First-principles data

1. the reaction N2H4* → 2 NH2* on Ir(211) precovered with 9.1 NH per nm², 1.09 nm² cell: rev-vdW-DF2 (remark: this method missed its lab check on clean surfaces' barriers; the layer rearranges into a higher form than its reference, and a lower one may exist; the barrier may be too high, as the path starts above the reactants' lowest state; the saddle has no imaginary mode on a rigid slab; the barrier may be too low, as DFT didn't follow the whole path) transition-state energy relative to the separately adsorbed products 2.01 eV
2. amorphous In-Zn-O with In:Zn = 1:5, O atom (bonded to 1 In and 3 Zn; 2.96 Å from the defect) at an O vacancy holding one H (charge -1; as H on metal; the missing O was bonded to 2 In and 2 Zn; nearest metals Zn at 1.8 Å, Zn at 2.0 Å, In at 2.3 Å, In at 2.7 Å and Zn at 3.4 Å): r²SCAN (remark: not checked against measurements; a learned potential made the glass; it may ionize in a larger cell; metals trap two of the electrons, and in HSE06 such forms are almost never as stable as charge +1; without the cell's charged background, about 0.2 eV higher per unit of positive charge; with the core hole its sign may differ) initial-state O 1s core-level binding energy shift relative to the O average in the defect-free film 0.59 eV, change in the atom's initial-state O 1s binding energy on introducing the defect 0.02 eV
3. Pt(111) (clean surface), ordered monolayer of the alkyne C12H5F17 (R-C≡CH → RCC* + ½ H2, R = 1H,1H,2H,2H-perfluorodecyl), 2.5 molecules per nm², 1 per cell: optB88-vdW on rev-vdW-DF2 geometries (remark: not checked against measurements; noisy by about 0.05 eV) work function of the bare surface 6.00 eV
4. gaseous BMe2(OSiH3), name: dimethyl(siloxy)borane: binary-encounter-Bethe (BEB) theory on G0W0 levels//ωB97X-D3(BJ) (remark: not checked against measurements) total ionisation cross section σ_ion for 100 eV electrons 13.5 Å², total ionisation cross section σ_ion for 200 eV electrons 10.6 Å², total ionisation cross section σ_ion for 500 eV electrons 6.18 Å², total ionisation cross section σ_ion for 1000 eV electrons 3.74 Å²
5. bare β-Si3N4(10-10), C atom (bonded to 2 H, C and S) of intact adsorbed EtSH, coverage 0.76 per nm²: r²SCAN ΔSCF on r²SCAN+rVV10 geometries (remark: not checked against measurements) initial-state part of the C 1s shift (relative to C bonded to 2 H, C and S in gaseous EtSH) 1.93 eV
6. baddeleyite (zirconium oxide), Si_Zr–Ge_Zr pair, charge 0, C1 symmetry, local vibrational mode: the 2nd highest of 2, mainly a stretch of O-Si: PBEsol at r²SCAN's lattice (remark: its lab check passed, but had no case like this) ω_harm 841 cm^-1
7. Ag(C3H3O4)(H2O)3(aq) = Ag(C3H2O4)(H2O)⁻ + 2 H2O + H⁺, ligand, in any protonation state: malonate: r²SCAN-D4/SMD//B3LYP-D4 with 12 explicit outer waters (remark: the same calculation in ωB97M-V/SMD missed its lab check; the method's mean absolute error on like measurements is 2.6 log units) acidity constant pK_a at 25 °C 0.9
8. cubic Y2O3 (space group Ia-3), F on O's site next to Ge on Y's site, charge +2, on the Y site with 6 O at 2.25 to 2.33 Å, atom: F with 3 Y at 2.26 to 2.32 Å, 4 O at 2.77 to 2.91 Å and 1 Ge at 2.89 Å, part of the defect: r²SCAN ΔSCF (remark: such values missed their lab check, which had only other elements) F 1s core-level binding energy shift relative to substitutional F on the O site in charge state +1 -0.21 eV, F 1s BE shift due to initial-state effects, relative to the F-on-O defect at q = +1 -0.23 eV, final-state component of the F 1s CLS (vs. F_O with q = +1) 0.02 eV
9. clean GaN(10-10), reaction Ga(CH3)3(g) → Ga(CH3)2* + CH3* (dissociative adsorption; Ga(CH3)2 goes to the N atom and CH3 to the B atom) at two bonded surface atoms (bare B and bare N), 1.32 nm² cell: ωB97M-V//r²SCAN+rVV10 (remark: r2SCAN+rVV10 missed its lab check on barriers) forward reaction barrier from the adsorbed state 0.93 eV, energy of the transition state above the separated reactants -0.57 eV, reverse reaction barrier 0.64 eV
10. 4H-carborundum, S_C–P_Si pair, in its lowest form at each charge: HSE (remark: the pair may not be bound; not checked against measurements) relaxation volume at charge +2, Fermi level at the top of the valence band 8.7 Å3, relaxation volume for q = +2, E_F at the CBM 9.5 Å3, strain derivative of the defect formation energy, dE_f/dε, for biaxial tension in the (001) plane, q = +2, E_F at the VBM -319 meV/%, lowest slope of formation energy vs. tensile strain among defect orientations, uniaxial stress along [100], charge +2, Fermi level at the valence band maximum -142 meV/%, maximum strain derivative of the defect formation energy over orientations, uniaxial tension along [100], charge state +2, Fermi level at the VBM -94 meV/%
11. amorphous Ga-Zn-O with Ga:Zn = 1:1, Ga atom (neighbours O at 1.83, 1.85, 1.86 and 1.98 Å; nearest metal Zn at 3.01 Å; 3.7 Å from the defect) at interstitial H (charge +1; as a hydroxyl; nearest metals Ga at 2.4 Å, Zn at 2.4 Å, Ga at 3.0 Å, Zn at 3.1 Å and Zn at 3.5 Å): r²SCAN (remark: not checked against measurements; a learned potential made the glass; without the cell's charged background, about 0.2 eV higher per unit of positive charge; with the core hole its sign may differ) initial-state Ga 1s core-level binding energy shift relative to the Ga average in the defect-free film 0.34 eV, change in the atom's initial-state Ga 1s binding energy on introducing the defect 0.32 eV
12. an SnS-type monolayer of SnGeSe2 (Ge and Se above, Sn and Se below), relaxed from a polar start: r²SCAN (remark: not checked against measurements) unit-cell length along the armchair direction 4.748 Å, lattice parameter (zigzag) 3.931 Å, height difference h between the uppermost and lowermost atomic planes 2.78 Å, off-center displacement of the metal ions along the armchair axis 0.578 Å, 2D in-plane polarisation 441 pC/m, electrostatic potential step ΔV (upper minus lower vacuum) -0.387 V
13. Si2H6 on Ni/Si-terminated NiSi(111) with 1.7 preadsorbed CH2CHCH2 per nm², 1.16 nm² cell: rev-vdW-DF2 (remark: an adsorbed state may be short-lived; it may split as it lands) adsorbate net charge from Bader charge analysis -0.05 e, adsorption-induced work function shift Δφ 0.00 eV, highest harmonic vibrational frequency of the adsorbate 2158 cm^-1
14. InAlP2 (space group P-4m2), Cu on Al's site: r²SCAN with HSE06 band edges (remark: such peaks were too low in GaN; this method missed its lab check on levels) luminescence band maximum for radiative capture of a hole by the defect with charge -2 0.99 eV
15. nickel monoaluminide (NiAl) (space group Pm-3m, no. 221), random substitution of aluminum by phosphorus, 11.8 per 100 lattice sites, or 24% of the Al sites: GGA-PBEsol (remark: many defects may have changed form on relaxing; not fully relaxed) typical P–P nearest-neighbor distance 3.34 Å, typical d_NN(P→Al) 2.67 Å, typical d_NN(P→Ni) 2.23 Å, typical Al–Al nearest-neighbor distance 2.75 Å, typical d_NN(Al→Ni) 2.42 Å, typical Ni–Ni nearest-neighbor distance 2.63 Å
16. added Co atom in a-Sc2O3, charge -1, Fermi level at mid-gap, mean over cells' lowest sites: r²SCAN (remark: not checked against measurements; a learned potential made the glass) E_sol vs. bulk Co 3.89 eV, solution energy relative to an isolated Co atom -0.74 eV